DFT results

ordered Sc0.5In0.5N [C2/m, monoclinic], (001) in-plane biaxial strain of -1%
functional: LDA
remark: doubtful
hole effective mass (harmonic mean over directions): 0.550 m0

CdCl2, atomically thin sheet
functional: LDA
theoretical VBM–CBM gap: 3.7 eV

YRbOTe [Pmm2, orthorhombic]
functional: PBEsol
maximum distance from Y to its first-shell neighbors: 2.139 Å

Cu3SbSe4 [I-42m, tetragonal]
functional: PBEsol
near-Fermi-level density of states (DOS, window half-width ≈ 0.2 eV): 0.325 states/eV per atom

ScCuCl4 [P2/m, monoclinic]
functional: PBE+D3(BJ)
crystal density: 3.115 g/cc
mean distance to the closest neighbouring atom: 2.477 Å
unit-cell edge length a: 5.861 Å
cell parameter along the b axis: 3.626 Å
cell parameter along the c axis: 6.299 Å
conventional unit cell angle β: 94.52 deg

In5AlN6 [R3], -3.6% biaxial strain in the (0001) plane
functional: GFN1-xTB (tight binding)
volume: 16 Å3/atom

chalcopyrite ZnGeAs2 [I-42d, tetragonal], -3% uniaxial strain parallel to [001]
functional: r2SCAN
wavenumber of the lowest-lying optical phonon at the Brillouin zone centre (negative if imaginary): 73.27 cm^-1

GaLuN2 [R-3m, rhombohedral]
functional: optB88-vdW
enthalpy of formation: -1.1 eV per atom